ordered In0.2Al0.8N (space group Imm2, no. 44)
functional: DFT (PBEsol)
v_L (polycrystal): 8.669 km s⁻¹
transverse acoustic velocity v_T in polycrystalline form: 4.882 km s⁻¹
Debye temperature derived from elastic moduli: 719.9 K

ZrCu2Sn (space group Fm-3m, no. 225)
functional: PET-MAD-S 1.6 (machine-learned potential)
v_L (polycrystal): 4.255 km s⁻¹
transverse acoustic velocity v_T in polycrystalline form: 1.747 km s⁻¹
Debye temperature derived from elastic moduli: 231.5 K

BaSrInGaAl2 (space group Imm2, no. 44)
functional: DFT (PBEsol)
v_L (polycrystal): 3.770 km s⁻¹
transverse acoustic velocity v_T in polycrystalline form: 2.246 km s⁻¹
Debye temperature derived from elastic moduli: 245.7 K

Ca6TiO8 (space group Fm-3m, no. 225)
functional: PET-OMat-S (machine-learned potential)
v_L (polycrystal): 7.729 km s⁻¹
transverse acoustic velocity v_T in polycrystalline form: 4.538 km s⁻¹
Debye temperature derived from elastic moduli: 617.2 K

Ca2NiAuIn4 (space group Amm2, no. 38)
functional: HSE06 hybrid DFT
v_L (polycrystal): 3.874 km s⁻¹
transverse acoustic velocity v_T in polycrystalline form: 2.224 km s⁻¹
Debye temperature derived from elastic moduli: 259.5 K

V3Cu (space group Pm-3n)
functional: DFT-LDA
remark: doubtful
v_L (polycrystal): 6.663 km s⁻¹
transverse acoustic velocity v_T in polycrystalline form: 3.426 km s⁻¹
Debye temperature derived from elastic moduli: 495.9 K

MgZn5GeO8 (space group Immm, no. 71)
functional: DFT (PBEsol)
v_L (polycrystal): 6.451 km s⁻¹
transverse acoustic velocity v_T in polycrystalline form: 3.333 km s⁻¹
Debye temperature derived from elastic moduli: 512.7 K

Ca2AuP (space group Fm-3m)
functional: PET-OMAD-S (machine-learned potential)
v_L (polycrystal): 4.148 km s⁻¹
transverse acoustic velocity v_T in polycrystalline form: 2.342 km s⁻¹
Debye temperature derived from elastic moduli: 277.4 K

Mg3BeSe4 (space group P-43m)
functional: DFT-LDA
v_L (polycrystal): 4.883 km s⁻¹
transverse acoustic velocity v_T in polycrystalline form: 2.413 km s⁻¹
Debye temperature derived from elastic moduli: 283.8 K

Ca4H7F (space group P-43m, no. 215)
functional: DFT (PBEsol)
v_L (polycrystal): 6.953 km s⁻¹
transverse acoustic velocity v_T in polycrystalline form: 4.146 km s⁻¹
Debye temperature derived from elastic moduli: 581.8 K

LiCdIrH6 (space group F-43m, no. 216)
functional: PET-MAD-S 1.6 (machine-learned potential)
v_L (polycrystal): 3.917 km s⁻¹
transverse acoustic velocity v_T in polycrystalline form: 1.994 km s⁻¹
Debye temperature derived from elastic moduli: 325.8 K

ZrTaRu2 (space group Fm-3m, no. 225)
functional: MACE-MPA-0 (machine-learned potential)
v_L (polycrystal): 4.511 km s⁻¹
transverse acoustic velocity v_T in polycrystalline form: 1.788 km s⁻¹
Debye temperature derived from elastic moduli: 235.3 K

Y3ScPt4Sb4 (space group P-43m, no. 215)
functional: DFT (PBEsol)
v_L (polycrystal): 4.397 km s⁻¹
transverse acoustic velocity v_T in polycrystalline form: 2.379 km s⁻¹
Debye temperature derived from elastic moduli: 279.4 K

NbTiMo4 (space group Cmm2, no. 35)
functional: DFT (PBEsol)
v_L (polycrystal): 6.094 km s⁻¹
transverse acoustic velocity v_T in polycrystalline form: 3.037 km s⁻¹
Debye temperature derived from elastic moduli: 405.4 K

Zn2SnSiSb2P2 (space group P1, no. 1)
functional: DFT (PBEsol)
v_L (polycrystal): 4.729 km s⁻¹
transverse acoustic velocity v_T in polycrystalline form: 2.662 km s⁻¹
Debye temperature derived from elastic moduli: 304.4 K

CaMgAl2 (space group Fm-3m, no. 225)
functional: DFT (PBEsol)
v_L (polycrystal): 5.572 km s⁻¹
transverse acoustic velocity v_T in polycrystalline form: 2.977 km s⁻¹
Debye temperature derived from elastic moduli: 357.5 K

Co7Cu (space group Fm-3m, no. 225)
functional: EAM (force field)
v_L (polycrystal): 5.366 km s⁻¹
transverse acoustic velocity v_T in polycrystalline form: 2.635 km s⁻¹
Debye temperature derived from elastic moduli: 393.4 K

Ca3MgAg5La3 (space group Imm2, no. 44)
functional: r2SCAN meta-GGA
v_L (polycrystal): 3.533 km s⁻¹
transverse acoustic velocity v_T in polycrystalline form: 1.811 km s⁻¹
Debye temperature derived from elastic moduli: 201.3 K

TiMnCoSn (space group F-43m, no. 216)
functional: PET-OMat-S (machine-learned potential)
v_L (polycrystal): 5.912 km s⁻¹
transverse acoustic velocity v_T in polycrystalline form: 3.425 km s⁻¹
Debye temperature derived from elastic moduli: 469.6 K

Cd2Al3InO8 (space group R-3m)
functional: DFT (PBEsol)
v_L (polycrystal): 6.651 km s⁻¹
transverse acoustic velocity v_T in polycrystalline form: 3.384 km s⁻¹
Debye temperature derived from elastic moduli: 504.1 K

Ta2Mn (space group I4/mcm, no. 140)
functional: DFT (PBEsol)
v_L (polycrystal): 4.357 km s⁻¹
transverse acoustic velocity v_T in polycrystalline form: 1.736 km s⁻¹
Debye temperature derived from elastic moduli: 234.8 K

Pd6Cu2AgZn3 (space group P-1, no. 2)
functional: DFT (PBEsol)
v_L (polycrystal): 4.685 km s⁻¹
transverse acoustic velocity v_T in polycrystalline form: 2.159 km s⁻¹
Debye temperature derived from elastic moduli: 300.8 K

TaNbMo (space group Imma, no. 74)
functional: DFT (PBEsol)
v_L (polycrystal): 5.216 km s⁻¹
transverse acoustic velocity v_T in polycrystalline form: 2.530 km s⁻¹
Debye temperature derived from elastic moduli: 326.8 K

LiAgGa2Te4 (space group I-4, no. 82)
functional: DFT (PBEsol)
v_L (polycrystal): 3.283 km s⁻¹
transverse acoustic velocity v_T in polycrystalline form: 1.669 km s⁻¹
Debye temperature derived from elastic moduli: 180.2 K

Fr2Au6SeS3 (space group Cm, no. 8)
functional: r2SCAN meta-GGA
v_L (polycrystal): 1.512 km s⁻¹
transverse acoustic velocity v_T in polycrystalline form: 0.782 km s⁻¹
Debye temperature derived from elastic moduli: 82.74 K

Al8As3N5 (space group I-4m2, no. 119)
functional: PET-OMat-S (machine-learned potential)
v_L (polycrystal): 7.130 km s⁻¹
transverse acoustic velocity v_T in polycrystalline form: 3.716 km s⁻¹
Debye temperature derived from elastic moduli: 505.7 K

CuZnGe (space group F-43m, no. 216)
functional: SevenNet-l3i5 (machine-learned potential)
v_L (polycrystal): 3.910 km s⁻¹
transverse acoustic velocity v_T in polycrystalline form: 1.441 km s⁻¹
Debye temperature derived from elastic moduli: 191.5 K

Sc2GaCu3O6 (space group C2/m, no. 12)
functional: DFT (PBEsol)
remark: doubtful: it relaxed to a cell whose proportions differ from the given one's by over 8%
v_L (polycrystal): 6.503 km s⁻¹
transverse acoustic velocity v_T in polycrystalline form: 3.069 km s⁻¹
Debye temperature derived from elastic moduli: 448.2 K

Ca2Pd3 (space group Immm, no. 71)
functional: DFT (PBEsol)
v_L (polycrystal): 4.326 km s⁻¹
transverse acoustic velocity v_T in polycrystalline form: 2.137 km s⁻¹
Debye temperature derived from elastic moduli: 261.1 K

Hf2GaC (space group R-3m, no. 166)
functional: DFT (PBEsol)
v_L (polycrystal): 4.909 km s⁻¹
transverse acoustic velocity v_T in polycrystalline form: 2.910 km s⁻¹
Debye temperature derived from elastic moduli: 382.1 K

MgCd3SeTeS2 (space group Amm2)
functional: DFT (PBEsol)
v_L (polycrystal): 3.870 km s⁻¹
transverse acoustic velocity v_T in polycrystalline form: 1.783 km s⁻¹
Debye temperature derived from elastic moduli: 198.5 K

TiNi4Cu (space group F-43m, no. 216)
functional: DFT (PBEsol)
v_L (polycrystal): 6.426 km s⁻¹
transverse acoustic velocity v_T in polycrystalline form: 3.519 km s⁻¹
Debye temperature derived from elastic moduli: 517.7 K